DFT results

ScSi<sub>2</sub>TaO<sub>8</sub> (I-4m2) by PBEsol => hole effective mass (harmonic mean over directions) 2.487 m₀, isotropic shear modulus μ (Hill approximation) 111.0 GPa, modulus of elasticity (Hill average) 287.3 GPa, elastic stiffness c11 423.6 GPa, elastic stiffness c12 80.87 GPa, elastic stiffness c13 153.5 GPa
chalcopyrite-type CuPN<sub>2</sub>, beryllium substitutional on copper (BeCu), substituted fraction x = 1/8 by PBEsol => substitution energy 0.29 eV
Ga<sub>3</sub>NP<sub>2</sub> (Imm2), neutral gallium vacancy (VGa) (next to 1 N), 30 atoms/cell by r2SCAN+D3(BJ) => cell spin magnetic moment 1 μ_B, maximum local spin moment 0.248 μ_B
Ba<sub>3</sub>Sr<sub>3</sub>Ca (P6<sub>3</sub>/m), (0001) face, thickness t = 6.9 Å by r2SCAN => surface energy γ 0.35 J/m2
Mg2Zn3Se2Te3 (R3m), (11-20) surface, 8.5 Å film by r2SCAN => surface energy γ 0.33 J/m2
rhombohedral LaGaO<sub>3</sub> (R-3c), strontium substitutional on lanthanum (SrLa), substituted fraction x = 1/8 by BLYP (remark: doubtful: it includes the strain energy of another functional's geometry) => substitution energy 3.18 eV
GdSn<sub>2</sub> (Cmcm), (010) face, thickness t = 8.1 Å by v2-sregTM => electronic density of states near the Fermi level (within about 0.2 eV) 0.677 states/eV per atom, spin polarization around the Fermi energy -27.81 %, maximum local spin moment 6.878 μ_B
ordered Sr<sub>0.5</sub>Ca<sub>0.5</sub>AuIn (C2/m) by MACE-MPA-0 (machine-learned potential) => mean atomic volume 26.5 Å^3/atom
permingeatite (Cu<sub>3</sub>SbSe<sub>4</sub>), silver substitutional on antimony (AgSb), substituted fraction x = 1/4 by rMS-RPBEl => electronic density of states near the Fermi level (within about 0.4 eV) 0.458 states/eV per atom
IrSbP (P21/c), (010) surface, 9.3 Å film by TM => electron work function 4.85 eV
VMoIr10 (Imm2) by SevenNet-0 (machine-learned potential) => bulk modulus B 316 GPa
thortveitite-type Sc<sub>2</sub>Ge<sub>2</sub>O<sub>7</sub> (C2/m), rhenium substitutional on germanium (ReGe), substituted fraction x = 1/6 by ωB97X => calculated energy of the lowest unoccupied state relative to the highest occupied state 7.343 eV, cell spin magnetic moment 1 μ_B, maximum local spin moment 0.873 μ_B
InAlTe<sub>3</sub> (P2<sub>1</sub>/c), (010) face, thickness t = 16.2 Å by r2SCAN+rVV10 => IP 5.73 eV
B2 YbIr, (110) face, thickness t = 13.9 Å by r2SCAN => calculated electronic band gap 0.00 eV
Hf<sub>2</sub>TiNbN<sub>4</sub> (I-4m2) by MACE-MPA-0 (machine-learned potential) => bulk modulus B 278 GPa
ordered Hf<sub>0.5</sub>Zr<sub>0.5</sub>SeTe (P-3m1), bismuth substitutional on selenium (BiSe) (next to 3 Hf), substituted fraction x = 1/16 by r2SCAN+SOC => electronic density of states near the Fermi level (within about 0.4 eV) 0.202 states/eV per atom
CaPbMo<sub>2</sub>O<sub>8</sub> (I-4) by PET-OMat-S (machine-learned potential) => bulk modulus B 69 GPa
RuCoNi (C2/m) by PBEsol (remark: without LO-TO splitting) => highest phonon wavenumber at q = 0 (without LO–TO splitting) 282 cm⁻¹
CdVO<sub>3</sub> (Pnma), (100) face, thickness t = 21.4 Å by PBEsol => maximum local spin moment 0.745 μ_B
ordered Ta<sub>0.5</sub>Nb<sub>0.5</sub>N (P-62m) by r2SCAN => electronic density of states near the Fermi level (within about 0.4 eV) 0.069 states/eV per atom
MnAgIn<sub>2</sub>Te<sub>4</sub> (I-42m) by PBEsol => lattice parameter a 6.483 angstrom, lattice constant c 12.53 angstrom
Mg<sub>5</sub>PdIn (P4/mmm), cadmium substitutional on indium (CdIn), substituted fraction x = 1/4 by optB86b-vdW => electronic density of states near the Fermi level (within about 0.4 eV) 0.369 states/eV per atom
Mo<sub>3</sub>Zn (Pm-3n), aluminum substitutional on zinc (AlZn), substituted fraction x = 1/8 by r2SCAN+SOC => substitution energy -1.27 eV
ordered CuIn<sub>0.5</sub>Al<sub>0.5</sub>O<sub>2</sub> (Pmma), neutral antisite copper on the indium sublattice (CuIn), 32 atoms/cell by PBEsol (remark: doubtful: the moment doesn't fit the electron count, so bands are partly filled on this k-mesh) => cell spin magnetic moment 1.655 μ_B, maximum local spin moment 0.661 μ_B